1. zinc-blende GaAs (space group F-43m), Ge on As's site: DD-RSH-CAM (remark: this charge state isn't settled) r_min(Ge–Ga), charge state q = +1 2.40 Å, germanium displacement from the lattice site in the +1 charge state 0.04 Å
2. cubic GaP, point defect Ge_P: hybrid DFT (HSE06) r_min(Ge–Ga), charge state q = +1 2.38 Å, germanium displacement from the lattice site in the +1 charge state 0.10 Å, r_min(Ge–Ga), charge state q = 0 2.38 Å, germanium displacement from the lattice site in the 0 charge state 0.04 Å